Task: estimate the r2SCAN result for ZrMoO<sub>5</sub> in C2/c.
Answer: shear modulus 29 GPa and Young's modulus 69 GPa

Task: estimate the r2SCAN+rVV10 result for the (101) surface of Cu2GeSb2S6 in P-42m.
Answer: work function 5.39 eV

Q: What does r2SCAN+rVV10 give for Ni<sub>3</sub>SnTe<sub>4</sub> in C2/m?
A: The net magnetic moment is 0.00 μB per atom.

Task: estimate the r2SCAN result for Al<sub>3</sub>C in P-3.
Answer: net magnetic moment 0.00 μB per atom

Q: What does r2SCAN give for the (10-14) surface plane of MgTcO<sub>3</sub> in R3c (remark: may be polar)?
A: The surface energy is 1.83 J/m².

Q: What does PBEsol give for Sc<sub>3</sub>Zr<sub>3</sub>OsSb<sub>2</sub> in P-62m?
A: The volume is 21.6 Å³ per atom.

Q: What does r2SCAN give for SiF4 in I-43m?
A: The formation energy is -3.38 eV per atom.

Task: estimate the PBEsol against the same mixture relaxed again result for Co<sub>7</sub>Al in Im-3m (compare: mixture).
Answer: energy in PBEsol above the mixture of its competing phases 117 meV per atom

Q: What does r2SCAN+U give for VO in C2/m?
A: The largest atomic moment is 1.83 μB, the magnetisation is 0.00 T, the size of the spin polarisation at Fermi level is 0.00 % and the lead of parallel spins over the best other order is -279 meV per magnetic atom.

Task: estimate the r2SCAN+U result for Li<sub>7</sub>Mn<sub>9</sub>Rh<sub>7</sub>O<sub>32</sub> in P1.
Answer: formation energy -1.75 eV per atom

Task: estimate the r2SCAN result for PdGa<sub>2</sub>O<sub>5</sub> in C2/m.
Answer: density 5.99 g/cm³, energy above competing phases 57 meV/atom and cohesive energy 4.41 eV/atom

Task: estimate the r2SCAN+rVV10 result for Ge2Si3Se5 in C2.
Answer: volume 25.2 Å³ per atom